First-principles data

Ti4V3N7 [C2/m] / PBEsol / mean density of states in a window of roughly ±0.4 eV centred on EF 0.485 states/eV per atom
Sn₄O₅ [I4/m, tetragonal] / LDA / average volume per atom 15.6 Å³/atom
AlGaNP [R3m, rhombohedral] / r2SCAN / formation energy from the elements -0.51 eV/atom
SnGeS₂ [R3̄m, rhombohedral] / PBE / density ρ 4.746 g/cm³ / mean nearest-neighbour distance 2.784 angstrom / unit-cell edge length a 3.976 angstrom / c-axis length 19.59 angstrom / S-site bond length averaged over the 6 nearest neighbours 2.818 angstrom
In₂CdO₄ [Fd3̄m, cubic], fixed ZnIn₂O₄ cell / MACE-MPA-0 (machine-learned potential) / softest optical mode frequency at q = 0 (negative if unstable) 64.77 cm⁻¹
Cu₆AgCo [P4/mmm, tetragonal], -1% isotropic strain within the (001) plane / PBE (remark: doubtful) / mean density of states in a window of roughly ±0.2 eV centred on EF 0.590 states/eV per atom / spin polarisation in the vicinity of the Fermi level -58.16 % / average in-plane stress (tensile positive) -1.304 GPa
FeInCa₃O₆ [R3̄c, rhombohedral] / PBE+U / total magnetic moment per atom 0.00 μB/atom
rock-salt ScN, +3% biaxial strain in (001), no Poisson relaxation / LDA / softest optical mode frequency at q = 0 (negative if unstable) 217.5 cm⁻¹
NbAlO₄ [P4̄m2, tetragonal] / optB88-vdW (remark: doubtful) / direction-averaged hole mass mh (harmonic mean) 1.053 m0
Al₂CoCu [Fm3̄m, cubic], fixed IrCoAl₂ cell / PBEsol (remark: without LO-TO splitting) / top zone-centre optical mode 311 cm⁻¹
Li2NbBiO6 [R3] / PBEsol (remark: doubtful: the gap is so narrow that the bands may be crossed or inverted) / calculated band gap 0.09 eV
PbCs₂Se₃ [C2/m, monoclinic], at 1.5 gigapascals / GLLB-SC / effective mass of electrons 0.76 m0